{"compound": "tetragonal AlCu₂BiS₄", "space_group": "I4̄2m", "method": "r2SCAN with spin–orbit coupling", "valence spin splitting [meV]": 9, "valence spin splitting coefficient α [eV Å]": 0.18, "conduction spin splitting [meV]": 420, "conduction spin splitting coefficient α [eV Å]": 1.8}
{"compound": "C12H8Cl2N2", "space_group": "P21/c", "method": "r2SCAN with spin–orbit coupling", "valence spin splitting [meV]": 0.00, "valence spin splitting coefficient α [eV Å]": 0.00, "conduction spin splitting [meV]": 0.00, "conduction spin splitting coefficient α [eV Å]": 0.00}
{"compound": "orthorhombic C₁₄H₁₂CdO₇", "space_group": "Ima2", "method": "r2SCAN with spin–orbit coupling", "valence spin splitting [meV]": 0.00, "conduction spin splitting [meV]": 0.00}
{"compound": "tetragonal Ga₉Rb₂Cs", "space_group": "I4̄m2", "method": "r2SCAN with spin–orbit coupling", "valence spin splitting [meV]": 25, "conduction spin splitting [meV]": 0.00, "conduction spin splitting coefficient α [eV Å]": 0.16}
{"compound": "monoclinic ZrCaGeO₅", "space_group": "C2/c", "method": "r2SCAN with spin–orbit coupling", "valence spin splitting [meV]": 0.00, "valence spin splitting coefficient α [eV Å]": 0.00, "conduction spin splitting [meV]": 0.00, "conduction spin splitting coefficient α [eV Å]": 0.00}
{"compound": "CuHgSeBr", "space_group": "Pmma", "method": "r2SCAN with spin–orbit coupling", "valence spin splitting [meV]": 0.00, "valence spin splitting coefficient α [eV Å]": 0.00, "conduction spin splitting [meV]": 0.00, "conduction spin splitting coefficient α [eV Å]": 0.00}
{"compound": "hexagonal Zn₂CuBa₂P₃", "space_group": "P6₃/mmc", "method": "r2SCAN with spin–orbit coupling", "valence spin splitting [meV]": 0.00, "valence spin splitting coefficient α [eV Å]": 0.00, "conduction spin splitting [meV]": 0.00, "conduction spin splitting coefficient α [eV Å]": 0.00}
{"compound": "hexagonal CrN₂", "space_group": "P6₃/mmc", "method": "r2SCAN with spin–orbit coupling", "valence spin splitting [meV]": 0.00, "valence spin splitting coefficient α [eV Å]": 0.00, "conduction spin splitting [meV]": 0.00, "conduction spin splitting coefficient α [eV Å]": 0.00}
{"compound": "monoclinic BaTlClF₄", "space_group": "C2/m", "method": "r2SCAN with spin–orbit coupling", "valence spin splitting [meV]": 0.00, "valence spin splitting coefficient α [eV Å]": 0.00, "conduction spin splitting [meV]": 0.00, "conduction spin splitting coefficient α [eV Å]": 0.00}
{"compound": "triclinic C₁₄H₁₄Br₂N₆O", "space_group": "P1̄", "method": "r2SCAN with spin–orbit coupling", "valence spin splitting [meV]": 0.00, "valence spin splitting coefficient α [eV Å]": 0.00, "conduction spin splitting [meV]": 0.00, "conduction spin splitting coefficient α [eV Å]": 0.00}
{"compound": "monoclinic Be₂RbBr₅", "space_group": "C2", "method": "r2SCAN with spin–orbit coupling", "valence spin splitting [meV]": 10, "valence spin splitting coefficient α [eV Å]": 0.15, "conduction spin splitting [meV]": 0.00}
{"compound": "orthorhombic PtCuSbS₃", "space_group": "P2₁2₁2₁", "method": "r2SCAN with spin–orbit coupling", "valence spin splitting [meV]": 22, "conduction spin splitting [meV]": 56}
{"compound": "monoclinic C₁₃H₁₈BrClO₃", "space_group": "P2₁", "method": "r2SCAN with spin–orbit coupling", "valence spin splitting [meV]": 0.00, "conduction spin splitting [meV]": 1}
{"compound": "Al8SiO14", "space_group": "Pmc21", "method": "r2SCAN with spin–orbit coupling", "valence spin splitting [meV]": 1, "conduction spin splitting [meV]": 0.00}
{"compound": "monoclinic AgTl₃Na₂Cl₆", "space_group": "C2/m", "method": "r2SCAN with spin–orbit coupling", "valence spin splitting [meV]": 0.00, "valence spin splitting coefficient α [eV Å]": 0.00, "conduction spin splitting [meV]": 0.00, "conduction spin splitting coefficient α [eV Å]": 0.00}
{"compound": "monoclinic CdSO₄·H₂O", "space_group": "P2₁/c", "method": "r2SCAN with spin–orbit coupling", "valence spin splitting [meV]": 0.00, "valence spin splitting coefficient α [eV Å]": 0.00, "conduction spin splitting [meV]": 0.00, "conduction spin splitting coefficient α [eV Å]": 0.00}
{"compound": "monoclinic NbLuO₄", "space_group": "C2/m", "method": "r2SCAN with spin–orbit coupling", "valence spin splitting [meV]": 0.00, "valence spin splitting coefficient α [eV Å]": 0.00, "conduction spin splitting [meV]": 0.00, "conduction spin splitting coefficient α [eV Å]": 0.00}
{"compound": "monoclinic NaK₅Br₆", "space_group": "C2/m", "method": "r2SCAN with spin–orbit coupling", "valence spin splitting [meV]": 0.00, "valence spin splitting coefficient α [eV Å]": 0.00, "conduction spin splitting [meV]": 0.00, "conduction spin splitting coefficient α [eV Å]": 0.00}
{"compound": "Na2MgHfO4", "space_group": "P2/m", "method": "r2SCAN with spin–orbit coupling", "valence spin splitting [meV]": 0.00, "valence spin splitting coefficient α [eV Å]": 0.00, "conduction spin splitting [meV]": 0.00, "conduction spin splitting coefficient α [eV Å]": 0.00}
{"compound": "tetragonal RbCsH₂Cl₄", "space_group": "I422", "method": "r2SCAN with spin–orbit coupling", "valence spin splitting [meV]": 0.00, "conduction spin splitting [meV]": 0.00}
{"compound": "monoclinic K₆HF₅", "space_group": "C2/m", "method": "r2SCAN with spin–orbit coupling", "valence spin splitting [meV]": 0.00, "valence spin splitting coefficient α [eV Å]": 0.00, "conduction spin splitting [meV]": 0.00, "conduction spin splitting coefficient α [eV Å]": 0.00}
{"compound": "triclinic Ag₂KSbS₃", "space_group": "P1̄", "method": "r2SCAN with spin–orbit coupling", "valence spin splitting [meV]": 0.00, "valence spin splitting coefficient α [eV Å]": 0.00, "conduction spin splitting [meV]": 0.00, "conduction spin splitting coefficient α [eV Å]": 0.00}
{"compound": "rhombohedral CaTl₂P₂O₆", "space_group": "R3̄m", "method": "r2SCAN with spin–orbit coupling", "valence spin splitting [meV]": 0.00, "valence spin splitting coefficient α [eV Å]": 0.00, "conduction spin splitting [meV]": 0.00, "conduction spin splitting coefficient α [eV Å]": 0.00}
{"compound": "monoclinic BaAgCsBr₄", "space_group": "P2₁/m", "method": "r2SCAN with spin–orbit coupling", "valence spin splitting [meV]": 0.00, "valence spin splitting coefficient α [eV Å]": 0.00, "conduction spin splitting [meV]": 0.00, "conduction spin splitting coefficient α [eV Å]": 0.00}
{"compound": "Na2Li2ZrSe4", "space_group": "C2/m", "method": "r2SCAN with spin–orbit coupling", "valence spin splitting [meV]": 0.00, "valence spin splitting coefficient α [eV Å]": 0.00, "conduction spin splitting [meV]": 0.00, "conduction spin splitting coefficient α [eV Å]": 0.00}
{"compound": "monoclinic C₁₄H₁₈Cl₂N₂Pt", "space_group": "P2₁/c", "method": "r2SCAN with spin–orbit coupling", "valence spin splitting [meV]": 0.00, "valence spin splitting coefficient α [eV Å]": 0.00, "conduction spin splitting [meV]": 0.00, "conduction spin splitting coefficient α [eV Å]": 0.00}
{"compound": "Rb2GeF6", "space_group": "P63mc", "method": "r2SCAN with spin–orbit coupling", "valence spin splitting [meV]": 0.00, "conduction spin splitting [meV]": 0.00}
{"compound": "monoclinic BiTl₅Se₄", "space_group": "C2/m", "method": "r2SCAN with spin–orbit coupling", "valence spin splitting [meV]": 0.00, "valence spin splitting coefficient α [eV Å]": 0.00, "conduction spin splitting [meV]": 0.00, "conduction spin splitting coefficient α [eV Å]": 0.00}
{"compound": "rhombohedral As₂Te₂S", "space_group": "R3̄m", "method": "r2SCAN with spin–orbit coupling", "valence spin splitting [meV]": 0.00, "valence spin splitting coefficient α [eV Å]": 0.00, "conduction spin splitting [meV]": 0.00, "conduction spin splitting coefficient α [eV Å]": 0.00}
{"compound": "orthorhombic SnIn₂S₄", "space_group": "Cmcm", "method": "r2SCAN with spin–orbit coupling", "valence spin splitting [meV]": 0.00, "valence spin splitting coefficient α [eV Å]": 0.00, "conduction spin splitting [meV]": 0.00, "conduction spin splitting coefficient α [eV Å]": 0.00}
{"compound": "trigonal ThNaCsF₆", "space_group": "P3̄", "method": "r2SCAN with spin–orbit coupling", "valence spin splitting [meV]": 0.00, "valence spin splitting coefficient α [eV Å]": 0.00, "conduction spin splitting [meV]": 0.00, "conduction spin splitting coefficient α [eV Å]": 0.00}
{"compound": "Ag2Se", "space_group": "Cmcm", "method": "r2SCAN with spin–orbit coupling", "valence spin splitting [meV]": 0.00, "valence spin splitting coefficient α [eV Å]": 0.00, "conduction spin splitting [meV]": 0.00, "conduction spin splitting coefficient α [eV Å]": 0.00}